[PET-MAD-S 1.6 (machine-learned potential)] Ca-Sc-Pt compound CaScPt₄ (F4̄3m), neutral Sc-on-Ca antisite, 24-atom supercell, referenced to the pure elements: E_form = -0.6 eV
[PET-OMat-S (machine-learned potential)] gallium aluminum oxide (GaAlO₃) (R3c), neutral Al monovacancy, 40-atom supercell, referenced to the pure elements: E_form = 11.7 eV
[rSCAN] ordered Sn₀.₂₅Si₀.₂₅Ge₀.₅ (R3m), neutral native Ge interstitial, 28-atom supercell, referenced to the pure elements (remark: doubtful: it includes the strain energy of another functional's geometry): E_form = 3.0 eV
[r2SCAN] titanium niobium nitride (Ti₅Nb₂N₇) (C2/m), neutral Ti monovacancy (site 1 of 3), 42-atom supercell, referenced to the pure elements (remark: doubtful: it includes the strain energy of another functional's geometry): E_form = 2.4 eV
[r2SCAN] GeSiN₂O (Cm), neutral N monovacancy (next to 2 Ge and 1 Si), 30-atom supercell, referenced to the pure elements (remark: doubtful: it includes the strain energy of another functional's geometry): E_form = 3.9 eV
[PBE+D3(BJ)] indium aluminum arsenide (InAl₂As₃) (P3m1), neutral Al monovacancy (site 2 of 2), 24-atom supercell, referenced to the pure elements (remark: doubtful: it includes the strain energy of another functional's geometry): E_form = 2.4 eV
[PW91] ordered In₀.₅Al₀.₂₅Ga₀.₂₅N (Pm), neutral native In interstitial, 32-atom supercell, referenced to the pure elements (remark: doubtful: it includes the strain energy of another functional's geometry): E_form = 8.8 eV
[SevenNet-l3i5 (machine-learned potential)] spinel Sc₂MnSe₄, neutral Sc monovacancy, 28-atom supercell, referenced to the pure elements: E_form = 5.9 eV
[PW91] GeSiO4 (P-421m), neutral O vacancy (next to 2 Ge and 1 Si), 24-atom cell, from the pure elements (remark: doubtful: it includes the strain energy of another functional's geometry): E_form = 4.3 eV
[LDA] In2GaAlO6 (R3), neutral In vacancy (site 2 of 2), 40-atom cell, from the pure elements (remark: doubtful: it includes the strain energy of another functional's geometry): E_form = 8.0 eV
[PET-OMat-S (machine-learned potential)] B₂NP (Cm), neutral native N interstitial, 36-atom supercell, referenced to the pure elements: E_form = 1.9 eV
[PBE] HfSn2GeO8 (Pm), neutral Sn vacancy (site 2 of 2), 24-atom cell, from the pure elements (remark: doubtful): E_form = 11.7 eV